First-principles data

| formula | symmetry | functional | hole mass (harmonic mean over directions) [m_e] |
|---|---|---|---|
| InScS3 | Cmc21 | DFT (LDA) | 0.496 |
| NbTeSeI2 | C2/m | rev-vdW-DF2 | 1.129 |